Computed values

Crystal	Space group	Theory	Remark	Energy of mixing from AuRhS2 and AuAlS2 in the R-3m structure [meV/atom]
Au3AlRh2S6	C2/m	rSCAN	doubtful: it includes the strain energy of another functional's geometry	-26.30